We ran HSE06 ΔSCF on r2SCAN+rVV10 geometries on a C atom (in C2H6Al; bonded to 3 H and Al, and to Al of the surface) of reacted AlMe2Cl (split into C2H6Al (on Al and O) and Cl (on Al)) on bare amorphous Al2O3 (coverage 0.90 per nm²) (remark: its lab check passed, but had no case like this; one small patch, and a learned potential made the glass; other products may be lower) and found that its C 1s core-electron binding energy (CEBE) from the adsorbate-free substrate's vacuum level on a scale anchored to one measured line is 290.59 eV.
When a C atom (in CO; bonded to O, and to 3 Ir of the surface) of the adsorbed product of the step CoCp(CO)2 → Co(C5H5)(CO)* + CO* on bare Ir(111) slab (adsorbed at an areal density of 0.98/nm²) is calculated with RPBE ΔSCF on r2SCAN+rVV10 geometries (remark: its lab check passed, but had no case like this; the product may have lower forms), the binding energy Eb of the carbon 1s level with respect to the Fermi energy after calibration to one experimental line is 285.44 eV.
We ran PBEsol ΔSCF on r2SCAN+rVV10 geometries on a C atom (in a molecule with no bond to the surface; bonded to 3 H and C; one of 4 alike) of intact adsorbed SiH3(NiPr2) on a-SiO2 functionalized with OH at 4.1 groups/nm² (adsorbed at an areal density of 0.69/nm²) (remark: its lab check passed, but had no case like this; one small patch, and a learned potential made the glass; the surface is metastable, as it has a lower form; at best metastable, as a reacted form is lower) and found that its C 1s core-electron binding energy (CEBE) from the adsorbate-free substrate's vacuum level on a scale anchored to one measured line is 290.38 eV.
We ran RPBE ΔSCF on r2SCAN+rVV10 geometries on a C atom (in C6H18N3Ti; bonded to 3 H and N; one of 6 alike) of the adsorbed product of the step Ti(NMe2)4 → Ti(NMe2)3* + NMe2* on bare W(110) slab (adsorbed at an areal density of 0.88/nm²) (remark: its lab check passed, but had no case like this; the product may have lower forms) and found that its binding energy Eb of the carbon 1s level with respect to the Fermi energy after calibration to one experimental line is 285.26 eV.
We ran RPBE ΔSCF on r2SCAN+rVV10 geometries on a C atom (bonded to 3 H and C) of intact adsorbed EtSH on bare Rh(111) slab (adsorbed at an areal density of 1.01/nm²) (remark: its lab check passed, but had no case like this; at best metastable, as a reacted form is lower; the hole is probably overscreened in this small cell) and found that its binding energy Eb of the carbon 1s level with respect to the Fermi energy after calibration to one experimental line is 285.11 eV.
We ran HSE06 ΔSCF on r2SCAN+rVV10 geometries on a C atom (bonded to 3 H and N; one of 3 alike) of intact adsorbed NMe3 on unpassivated silicon (100) in the p(2×2) tilted-dimer structure (adsorbed at an areal density of 0.85/nm²) and found that its C 1s core-electron binding energy (CEBE) from the adsorbate-free substrate's vacuum level on a scale anchored to one measured line is 291.25 eV.
When a C atom (bonded to 2 H and 2 C; C-C 1.52 Å) of intact adsorbed BuNH2 on bare Mo(110) slab (adsorbed at an areal density of 0.89/nm²) is calculated with RPBE ΔSCF on r2SCAN+rVV10 geometries (remark: its lab check passed, but had no case like this; the hole is probably overscreened in this small cell), the binding energy Eb of the carbon 1s level with respect to the Fermi energy after calibration to one experimental line is 285.18 eV.
When a C atom (bonded to 3 H and Ga; one of 3 alike) of intact adsorbed GaMe3 on β-Si3N4(0001) surface with 6.0 NH2 and 6.0 NH groups per nm² (adsorbed at an areal density of 0.67/nm²) is calculated with r2SCAN ΔSCF on r2SCAN+rVV10 geometries (remark: its lab check passed, but had no case like this), the C 1s core-electron binding energy (CEBE) from the adsorbate-free substrate's vacuum level on a scale anchored to one measured line is 287.19 eV.
When a C atom (bonded to 3 H and N; one of 6 alike) of gaseous (cyclopentadienyl)tris(dimethylamido)titanium (TiCp(NMe2)3) (molecule in isolation) is calculated with RPBE ΔSCF on r2SCAN+rVV10 geometries, the binding energy Eb of the carbon 1s level with respect to the vacuum level on a scale anchored to one measured peak is 290.59 eV and the shift in C 1s core ionisation energy relative to carbon attached to 4 H in CH4 gas is -0.25 eV.
We ran r2SCAN ΔSCF on r2SCAN+rVV10 geometries on a C atom (bonded to 3 H and N; one of 10 alike) of gaseous pentakis(dimethylamido)tantalum (Ta(NMe2)5) (molecule in isolation) (remark: its lab check passed, but lacked some of these elements) and found that its binding energy Eb of the carbon 1s level with respect to the vacuum level on a scale anchored to one measured peak is 290.64 eV, its shift in C 1s core ionisation energy relative to carbon attached to 4 H in CH4 gas is -0.20 eV, its initial-state part of BE(C 1s) − BE(1s of C bonded to 4 H in CH4 gas) is 0.83 eV and its screening contribution to the C 1s binding energy shift with respect to C bound to 4 H atoms in gaseous CH4 is -1.03 eV.
We ran PBEsol ΔSCF on r2SCAN+rVV10 geometries on a C atom (in C11H24N3Zr; bonded to 3 H and N; one of 6 alike) of reacted ZrCp(NMe2)3 (turned into C11H24N3Zr (with H from the slab, on Ga and O)) on a-InGaZnO4 functionalized with OH at 6.9 groups/nm² (adsorbed at an areal density of 0.86/nm²) (remark: its lab check passed, but had no case like this; one small patch, and a learned potential made the glass; the surface is metastable, as it has a lower form; other products may be lower) and found that its C 1s core-electron binding energy (CEBE) from the adsorbate-free substrate's vacuum level on a scale anchored to one measured line is 291.03 eV.
When a C atom (in C8H24N4Ta; bonded to 3 H and N; one of 7 alike) of reacted Ta(NMe2)5 (split into C8H24N4Ta (on Si and Ti) and C2H6N (on Ti)) on clean C54-TiSi2(001) slab (adsorbed at an areal density of 0.64/nm²) is calculated with RPBE ΔSCF on r2SCAN+rVV10 geometries (remark: its lab check passed, but had no case like this; the thin slab distorts; the surface is metastable, as it has a lower form; other products may be lower), the binding energy Eb of the carbon 1s level with respect to the Fermi energy after calibration to one experimental line is 285.53 eV.
When a C atom (bonded to H, 2 C and Ru; one of 5 alike) of gaseous dicarbonyl(cyclopentadienyl)(ethyl)ruthenium (RuCpEt(CO)2) (molecule in isolation) is calculated with PBEsol ΔSCF on r2SCAN+rVV10 geometries (remark: its lab check passed, but lacked some of these elements), the binding energy Eb of the carbon 1s level with respect to the vacuum level on a scale anchored to one measured peak is 290.87 eV and the shift in C 1s core ionisation energy relative to carbon attached to 4 H in CH4 gas is 0.03 eV.
When a C atom (bonded to 3 H and Al) of intact adsorbed AlMe2Cl on NiSi(010) (clean surface, Pnma indexing, b = shortest axis) (adsorbed at an areal density of 0.89/nm²) is calculated with PBEsol ΔSCF on r2SCAN+rVV10 geometries (remark: its lab check passed, but had no case like this; the thin slab distorts; the surface is metastable, as it has a lower form; at best metastable, as a reacted form is lower), the binding energy Eb of the carbon 1s level with respect to the Fermi energy after calibration to one experimental line is 283.65 eV.
When a C atom (bonded to 3 H and C; one of 3 alike) of intact adsorbed AlEt3 on 4H-SiC(0001) surface whose top silicon atoms each carry one chemisorbed OH (adsorbed at an areal density of 1.02/nm²) is calculated with HSE06 ΔSCF on r2SCAN+rVV10 geometries (remark: its lab check passed, but had no case like this; an idealized termination), the C 1s core-electron binding energy (CEBE) from the adsorbate-free substrate's vacuum level on a scale anchored to one measured line is 288.69 eV and the C 1s relative binding energy (substrate line set to zero) is 0.84 eV.
We ran HSE06 ΔSCF on r2SCAN+rVV10 geometries on a C atom (in C6H17HfN2; bonded to 3 H and C; one of 2 alike) of the adsorbed product of the step O-Hf(NEtMe)3* → O-HfH(NEtMe)2* + MeN=CHMe (earlier: Hf(NEtMe)4 binds at O-H and loses NEtMe as HNEtMe) on monoclinic HfO2(-111) hydroxylated to 2.3 bridged and 2.3 terminal OH groups/nm² (adsorbed at an areal density of 0.76/nm²) (remark: its lab check passed, but had no case like this; the product may have lower forms) and found that its C 1s core-electron binding energy (CEBE) from the adsorbate-free substrate's vacuum level on a scale anchored to one measured line is 290.01 eV.